reaction Ni(CH2CHCH2)2(g) + 3 [Al(CH3)2Cl]2(g) → NiAl(s) + 2 Al(CH2CHCH2)(CH3)2(g) + 3 Al(CH3)Cl2(g) + 5 CH3(g) by rev-vdW-DF2 (remark: this method missed its lab check, putting depositions too far uphill) → E_elec(products) − E_elec(reactants) 11.26 eV, Δ_rG at 200 °C, p_i = 1 bar for every gas 6.11 eV, Δ_rG at 300 °C, p_i = 1 bar for every gas 5.17 eV, Δ_rG at 400 °C, p_i = 1 bar for every gas 4.24 eV
reaction Cu(hfac)(cod)(g) + 11/2 O3(g) → Cu(s) + cod(g) + 5/4 CF4(g) + 15/4 CO2(g) + 11/2 O2(g) + HF(g), cod: 1,5-cyclooctadiene, hfac: hexafluoroacetylacetonate by rev-vdW-DF2 (remark: this method missed its lab check, putting depositions too far uphill) → E_elec(products) − E_elec(reactants) -19.75 eV, Δ_rG at 200 °C, p_i = 1 bar for every gas -23.99 eV, Δ_rG at 300 °C, p_i = 1 bar for every gas -24.86 eV, Δ_rG at 400 °C, p_i = 1 bar for every gas -25.71 eV
reaction Ru(EtCp)(dmpd)(g) + 38/3 O3(g) → Ru(s) + 14 CO2(g) + 10 H2O(g), dmpd: 2,4-dimethylpentadienyl by rev-vdW-DF2 (remark: this method missed its lab check, putting depositions too far uphill) → E_elec(products) − E_elec(reactants) -95.15 eV, Δ_rG at 200 °C, p_i = 1 bar for every gas -101.58 eV, Δ_rG at 300 °C, p_i = 1 bar for every gas -103.03 eV, Δ_rG at 400 °C, p_i = 1 bar for every gas -104.45 eV
the reaction MoCp2Cl2(g) + 1/2 Si2H6(g) → Mo(s) + 2 CpH(g) + SiCl2(g) + 1/2 H2(g) by rev-vdW-DF2 (remark: this method missed its lab check, putting depositions too far uphill) → E_elec(products) − E_elec(reactants) 0.95 eV, Δ_rG at 200 °C, p_i = 1 bar for every gas -0.69 eV, Δ_rG at 300 °C, p_i = 1 bar for every gas -1.02 eV, Δ_rG at 400 °C, p_i = 1 bar for every gas -1.34 eV
the reaction ZrCpCl3(g) + 5 AlH3(N(CH3)3)(g) → ZrAl3(s) + AlCp(g) + AlCl3(g) + 5 N(CH3)3(g) + 15/2 H2(g) by optB88-vdW//rev-vdW-DF2 (remark: this method missed its lab check, putting depositions too far uphill) → E_elec(products) − E_elec(reactants) 2.32 eV, Δ_rG at 200 °C, p_i = 1 bar for every gas -2.89 eV, Δ_rG at 300 °C, p_i = 1 bar for every gas -3.89 eV, Δ_rG at 400 °C, p_i = 1 bar for every gas -4.90 eV
the reaction ZrCpCl3(g) + 2 SiH4(g) → ZrSi2(s) + CpH(g) + 2 H2(g) + 3 HCl(g) by RPBE//rev-vdW-DF2 (remark: this method missed its lab check, putting depositions too far uphill) → E_elec(products) − E_elec(reactants) 3.39 eV, Δ_rG at 200 °C, p_i = 1 bar for every gas 1.67 eV, Δ_rG at 300 °C, p_i = 1 bar for every gas 1.33 eV, Δ_rG at 400 °C, p_i = 1 bar for every gas 0.99 eV
the reaction 5 Ti(C6H6)2(g) + 12 SiHCl3(g) → Ti5Si3(s) + 10 C6H6(g) + 9 SiCl4(g) + 6 H2(g) by r2SCAN+rVV10//rev-vdW-DF2 (remark: this method missed its lab check, putting depositions too far uphill) → E_elec(products) − E_elec(reactants) -5.54 eV, Δ_rG at 200 °C, p_i = 1 bar for every gas -9.60 eV, Δ_rG at 300 °C, p_i = 1 bar for every gas -10.41 eV, Δ_rG at 400 °C, p_i = 1 bar for every gas -11.22 eV
reaction HfF4(g) → HfF4(s) by r2SCAN+rVV10//rev-vdW-DF2 (remark: this method missed its lab check, putting depositions too far uphill) → E_elec(products) − E_elec(reactants) -2.72 eV, Δ_rG at 200 °C, p_i = 1 bar for every gas -1.64 eV, Δ_rG at 300 °C, p_i = 1 bar for every gas -1.43 eV, Δ_rG at 400 °C, p_i = 1 bar for every gas -1.23 eV
the reaction 1/2 [CoCl2]2(g) + 5/3 SiH3N(CH3)2(g) → CoSi(s) + 2/3 SiCl3N(CH3)2(g) + CH3NCH2(g) + 3 H2(g) by r2SCAN+rVV10//rev-vdW-DF2 (remark: this method missed its lab check, putting depositions too far uphill) → E_elec(products) − E_elec(reactants) -1.67 eV, Δ_rG at 200 °C, p_i = 1 bar for every gas -3.04 eV, Δ_rG at 300 °C, p_i = 1 bar for every gas -3.27 eV, Δ_rG at 400 °C, p_i = 1 bar for every gas -3.51 eV
reaction Rh(EtCp)(chd)(g) + 17/2 H2(g) → Rh(s) + C6H6(g) + 7 CH4(g), chd: 1,3-cyclohexadiene by r2SCAN+rVV10//rev-vdW-DF2 (remark: this method missed its lab check, putting depositions too far uphill) → E_elec(products) − E_elec(reactants) -8.13 eV, Δ_rG at 200 °C, p_i = 1 bar for every gas -6.65 eV, Δ_rG at 300 °C, p_i = 1 bar for every gas -6.58 eV, Δ_rG at 400 °C, p_i = 1 bar for every gas -6.48 eV
reaction Co(acac)2(g) + 2 SiH3N(CH3)2(g) → CoSi2(s) + 6/5 CH2CCCCH2(g) + 2 CH3NCH2(g) + 4 CO(g) + 43/5 H2(g), acac: acetylacetonate by RPBE//rev-vdW-DF2 (remark: this method missed its lab check, putting depositions too far uphill) → E_elec(products) − E_elec(reactants) 10.24 eV, Δ_rG at 200 °C, p_i = 1 bar for every gas -0.05 eV, Δ_rG at 300 °C, p_i = 1 bar for every gas -1.81 eV, Δ_rG at 400 °C, p_i = 1 bar for every gas -3.58 eV
reaction 2 Ni(CH2CHCH2)2(g) + 3 Al(CH3)3(g) → Ni2Al3(s) + 4 CH3CHCH2(g) + 13/4 C2H4(g) + 5/2 CH4(g) by rev-vdW-DF2 (remark: this method missed its lab check, putting depositions too far uphill) → E_elec(products) − E_elec(reactants) -4.80 eV, Δ_rG at 200 °C, p_i = 1 bar for every gas -7.16 eV, Δ_rG at 300 °C, p_i = 1 bar for every gas -7.67 eV, Δ_rG at 400 °C, p_i = 1 bar for every gas -8.16 eV